Computed values

HSE12 gives In₅GaN₆ (P2/m) a calculated smallest direct gap of 1.661 eV.

PBEsol predicts that CaRhZn₂ (R3m) has an elastic Debye temperature of 253.1 K.

vdW-DF-cx gives Sr2LuPO6 (Fm-3m) (started as R-3) an energy relative to the Fm-3m structure of 0.00 meV/atom.

rSCAN predicts that Sc₃InAl₂N₆ (P-3m1) (lattice fixed to that of Sc₃GaAl₂N₆) has a calculated band gap of 1.48 eV.

PET-OMAD-S (machine-learned potential) predicts that Cu₃PS₄ (P-43m) has a shear modulus (Hill average) of 33.52 GPa, a Young's modulus (Hill average) of 89.88 GPa, an elastic constant C11 of 121.2 GPa, an elastic constant C12 of 80.32 GPa, an elastic constant C44 of 46.73 GPa and a Poisson's ratio (Hill average) of 0.341.

DD-RSH-CAM+SOC predicts that NaLuRuH₆ (F-43m) has a calculated band gap of 5.03 eV.

optB86b-vdW gives VMoN2 (Amm2) (remark: doubtful: it includes the strain energy of another functional's geometry) an energy of formation of -1.00 eV per atom.

HSE06 predicts that CoNi2Ga (P4/mmm) (on the lattice of PtNi2Ga) has a density of states within about 0.2 eV of the Fermi level of 0.344 states/eV per atom, a spin polarisation near the Fermi level of -19.92 % and a largest spin moment on one atom of 2.021 μB.

HSE06 predicts that MgZn₂Te₃ (P3m1) has a calculated band gap of 2.30 eV.

PET-OMat-S (machine-learned potential) gives LiCdSeI (R3m) a bulk modulus of 27 GPa.

PBEsol predicts that Cd₄SSe₂Te (R3m) ((10-10) biaxial strain, ε = +2%) (remark: without LO-TO splitting) has a top optical phonon of 264 cm⁻¹.

PET-OMat-S (machine-learned potential) predicts that NaPSe₂ (R-3m) (remark: without LO-TO splitting) has a top optical phonon of 302 cm⁻¹.